{"formula": "RuV₇", "sg": "I4/mmm, #139", "case": "(100) facet, 6.3 Å slab", "xc": "r2SCAN+SOC", "remark": "doubtful: it includes the strain energy of another functional's geometry", "surface energy [J/m2]": 2.92}